Computed values

Sr₂HgO₂Br₂ (#12) by HSE06 → calculated E_gap 4.59 eV
half-Heusler HfPtGe (#216), +2.4% biaxial strain in the (111) plane by B3PW91 → calculated E_gap 1.78 eV